DFT results

| crystal | case | theory | remark | result |
|---|---|---|---|---|
| Si(110), with one H on each top Si atom | reaction Si-H* + Si3H8 → Si-SiH2(SiH3)* + SiH4, 1.25 nm² cell | optB88-vdW//r2SCAN+rVV10 | not checked against measurements | reaction energy (from the separated reactants to the adsorbed products) -0.59 eV; reaction energy (from the separated reactants to the separated products) -0.33 eV; desorption energy of the gaseous product 0.26 eV |
| OH-terminated amorphous HfO$_{2}$ (6.7 OH nm⁻²) | reaction [C8H11O2Si]* + HfCp(NMe2)3 → NMe2* + [C8H11O2Si]Hf(C5H5)(NMe2)2* (HfCp(NMe2)3 = (cyclopentadienyl)tris(dimethylamido)hafnium) at a full inhibitor layer of trimethoxy(phenyl)silane (bound by SiPh(OMe)3 + H* → SiC8H11O2* + CH4O; 2.5 per nm²), 1.19 nm² cell, gas at 10 Pa | transition-state theory on ωB97M-V//r2SCAN+rVV10 | not checked against measurements; from a constrained structure, not a true saddle; one patch of a glass that a learned potential made; the final products' energy is unknown; with estimated vibrations | log10 of the net rate per site in s⁻¹, ignoring competing reactions (150 °C) -42.1; log10 of the net rate per site in s⁻¹, ignoring competing reactions (250 °C) -35.4; log10 of the net rate per site in s⁻¹, ignoring competing reactions (350 °C) -30.9 |
| clean Ru(0001) surface | bis(ethylcyclopentadienyl)ruthenium adsorbed on a full inhibitor layer of (diethylamino)trimethylsilane (bound by SiMe3(NEt2) → SiC7H18N* + ½ H2; 1.9 per nm²), less one molecule per cell,, 1.57 nm² cell, gas at 10 Pa | transition-state theory on optB88-vdW//r2SCAN+rVV10 | not checked against measurements; the inhibitors move aside, over an unknown barrier; with estimated vibrations | log10 of the equilibrium fractional coverage by the intact molecule, ignoring reactions (250 °C) 0.0 |
| clean TiN(100) | Mo(CO)6 adsorbed on a full inhibitor layer of butanoic acid (bound by nPrCOOH → C4H7O2* + ½ H2; 5.6 per nm²), less one molecule per cell,, 1.78 nm² cell | rev-vdW-DF2//r2SCAN+rVV10 | not checked against measurements | molecular adsorption energy (negative if bound) -0.32 eV |
| model SiOCH: methylated a-SiO$_{2}$, 2.8 Si-CH$_{3}$ nm⁻², 1.4 OH nm⁻² | reaction O-H* + Ru(EtCp)2 → O-Ru(EtCp)* + EtCpH (Ru(EtCp)2 = bis(ethylcyclopentadienyl)ruthenium) at a full inhibitor layer of (3-aminopropyl)triethoxysilane (bound by APTES + H* → SiC7H18NO2* + C2H6O; 0.7 per nm²), 1.45 nm² cell, gas at 10 Pa | transition-state theory on rev-vdW-DF2//r2SCAN+rVV10 | not checked against measurements; one patch of a glass that a learned potential made; the slab may have a lower form; with estimated vibrations | log10 of the rate constant of the reaction from the adsorbed state in s⁻¹ (250 °C) -11.8 |
| bare Cu(111) | reaction [C4H9S]* + TiBr4 → Br* + [C4H9S]TiBr3 at a full inhibitor layer of butanethiol (bound by BuSH → C4H9S* + ½ H2; 6.1 per nm²), less one molecule per cell,, 1.48 nm² cell, gas at 10 Pa | transition-state theory on rev-vdW-DF2//r2SCAN+rVV10 | not checked against measurements; from a constrained structure, not a true saddle; the top may be a constrained point on the way into the layer; with estimated vibrations | Arrhenius activation energy of the reaction from the adsorbed state (400 °C) 1.39 eV; log10 of the rate constant of the reaction from the adsorbed state in s⁻¹ (400 °C) 2.7; log10 of the reaction probability per collision (400 °C) -9.8 |
| clean W(110) surface | reaction AlCl3 → AlCl3* (between the inhibitors) at a full inhibitor layer of butanethiol (bound by BuSH → C4H9S* + ½ H2; 6.1 per nm²), less one molecule per cell,, 1.48 nm² cell, gas at 10 Pa | transition-state theory on r2SCAN+rVV10 | not checked against measurements; from a constrained structure, not a true saddle; the inhibitors move aside, over an unknown barrier; the reference layer relaxed to a lower form; the top may be a constrained point on the way into the layer; with estimated vibrations | log10 of the prefactor of the reaction from the adsorbed state in s⁻¹ (250 °C) 12.1; log10 of the rate constant of the reaction from the adsorbed state in s⁻¹ (250 °C) 3.5 |
| clean Mo(110) surface | reaction CoCp(CO)2 → C7H4CoO2* + H* (by C-H scission; CoCp(CO)2 = dicarbonyl(cyclopentadienyl)cobalt), 1.12 nm² cell | rev-vdW-DF2//r2SCAN+rVV10 | r2SCAN+rVV10 missed its lab check on barriers | transition-state energy (relative to the separated reactants) -3.62 eV |
| amorphous MoO$_{3}$ with 4.1 OH/nm² (model of the native oxide on Mo) | reaction [C5H4N]H* + MoO2Cl2 → [C5H4N]MoO2Cl* + HCl at a full inhibitor layer of pyridine (bound by pyridine → C5H4N* + H*; 2.0 per nm²), 1.46 nm² cell, gas at 10 Pa | transition-state theory on rev-vdW-DF2//r2SCAN+rVV10 | not checked against measurements; a structure isn't fully relaxed; from a constrained structure, not a true saddle; its electronic state is in doubt; one patch of a glass that a learned potential made; with estimated vibrations | log10 of the net rate per site in s⁻¹, ignoring competing reactions (250 °C) 1.2; log10 of the net rate per site in s⁻¹, ignoring competing reactions (400 °C) 2.2; log10 of the net rate per site in s⁻¹, ignoring competing reactions (550 °C) 1.8 |